[ωB97X-D3(BJ)] the gas-phase oxidative addition IrH(PF3)3 + SiH2Cl2 → IrH2(SiHCl2)(PF3)3: Hirshfeld charge on Ir in the product = -0.19 e
[ωB97X-D3(BJ)] the gas-phase oxidative addition Ir(hfac)(CO) + CH4 → IrH(hfac)(CH3)(CO), hfac: hexafluoroacetylacetonate: Hirshfeld charge on Ir in the product = 0.28 e
[ωB97X-D3(BJ)] vapor-phase conversion of IrH(PF3)3 into IrH(SiH2Cl)Cl(PF3)3 via SiH2Cl2 oxidative addition (remark: the path may end in a higher isomer of the product): Hirshfeld charge on Ir in the product = -0.14 e